{"compound": "Hf2FeB2", "space_group": "Cmmm", "method": "r2SCAN", "first-neighbor distance r(B–B) [Å]": 1.84, "shortest Fe–B bond length [Å]": 2.42, "shortest Hf–B bond length [Å]": 2.48}
{"compound": "NiPt6Cu", "space_group": "P4/mmm", "method": "r2SCAN", "shortest Ni–Pt bond length [Å]": 2.72, "first-neighbor distance r(Pt–Pt) [Å]": 2.72, "shortest Pt–Cu bond length [Å]": 2.73}
{"compound": "KPdPSe4", "space_group": "I4/mcm", "method": "r2SCAN+rVV10", "shortest P–Se bond length [Å]": 2.22, "shortest Pd–Se bond length [Å]": 2.45, "shortest K–Se bond length [Å]": 3.38}
{"compound": "Sc2RuAl", "space_group": "#123", "method": "r2SCAN", "shortest Sc–Ru bond length [Å]": 2.77, "shortest Sc–Al bond length [Å]": 2.94}